Formula  Symmetry  Theory  Remark  Result
10^19.5 cm⁻³ Nb-doped WS₂ from growth at 900 °C and anion share 0.8  -  VASP (PBEsol)  -  log₁₀ of the valence-band hole concentration in cm⁻³ 18.99; acceptor ionisation energy 0.110 eV; chemical-potential supersaturation -0.795 eV
AuPb₂Br₅  P2₁/c  HSE06  -  computed VBM–CBM gap 2.87 eV
10^18.64 cm⁻³ Na-doped SnSe from growth at 283 °C and anion share 1  -  HSE (33% exact exchange)  -  acceptor ionisation energy 0.00300 eV
Pt₂SrSi₂  P4/nmm  r2SCAN  -  ρ_calc 9.68 g/cm^3; energy above the lowest-energy combination of other phases 26 meV/atom; cohesive energy (E_coh) 5.47 eV atom⁻¹; DOS(EF) 0.42 per eV per atom
Si(111) terminated with 2/3 P and 1/3 CF₃ under +3% strain  -  VASP (PBE)  counted from the hydrogen-terminated face  induced surface stress Δσs 2.71 N/m
HfO2: polar orthorhombic HfO2 with 2 La and 2 H added, and 2 Hf and 1 O removed, in charge state −2, structure 48ec33  -  Ours   (PBEsol)  -  E − E_start -0.24 eV
MoGa₂O₆  P-31m  r²SCAN+rVV10  -  mean atomic volume 9.9 Å3/atom
Re₂ScSiC  Cmcm  r2SCAN  -  enthalpy of formation -0.41 eV atom⁻¹
10^16 cm⁻³ Na-doped SnS from growth at 500 °C and anion share 0  -  VASP (PBEsol)  -  log₁₀ of the valence-band hole concentration in cm⁻³ 16.79; base-10 logarithm of the equilibrium solubility in cm⁻³ 20.13; chemical-potential supersaturation -0.783 eV
10^19.2 cm⁻³ As-doped CdTe from growth at 1000 °C and anion share 0.3  -  VASP (PBEsol with hybrid band edges)  -  log₁₀ of the valence-band hole concentration in cm⁻³ 18.24; log10 of the compensating charge density in cm⁻³ 19.03; chemical-potential supersaturation 0.0273 eV
Se in Al32Ga14B2N48 at −2% strain  -  VASP (PBEsol, Makov-Payne)  -  depth of the (+1/−1) charge-state transition level -0.108 eV; U parameter of the defect centre 0.322 eV; optical ionization energy E_opt 0.665 eV
WSe2, doped with 10^20 cm⁻³ Nb, grown at 1100 °C with anion share 0.9  -  Ours   (r²SCAN)  -  log₁₀ of the valence-band hole concentration in cm⁻³ 20.00; base-10 logarithm of the equilibrium solubility in cm⁻³ 20.80; chemical-potential supersaturation -0.470 eV
Li–O complex in GaN  -  HSE06 momentum matrix elements and transition energies  -  radiative capture coefficient Cn 0.327 10⁻¹³ cm³/s
RhPaSi₃  I4mm  r2SCAN  -  total magnetic moment per atom 0.12 μB per atom
9-micrometre-thick layer of 4H Al₃GaN₄ containing 2 × 10¹⁵ dopant atoms per cubic centimetre  -  Quantum ESPRESSO (PBE)  -  reverse breakdown voltage VBR 3200 V; maximum electric field at breakdown 3.75 MV/cm; tunneling current density at breakdown (log10) -5.58 A/cm²; field required for an electron-initiated impact ionization coefficient of 10⁴/cm 5.72 MV/cm; drift velocity of electrons at the breakdown electric field 0.753 10⁷ cm/s
Ta₄HfC₅  I4/m  r2SCAN  -  enthalpy of formation -0.78 eV atom⁻¹